Simulation summary

[SCAN] tetragonal yttrium disulfide [P42/mnm, No. 136]: density of states within about 0.2 eV of the Fermi energy = 1.239 states/eV per atom
[r2SCAN+rVV10] trigonal Sc3Ag2Cu intermetallic [P-3m1, No. 164]: mean atomic volume = 19 Å³/atom
[DFT (PBEsol)] FeMn3Pt3 [P1]: mean atomic volume = 13 Å³/atom
[DFT-LDA] AgCu8 [C2/m] (remark: doubtful: it includes the strain energy of another functional's geometry): ΔE (vs. P-31m phase) = -7.68 meV per atom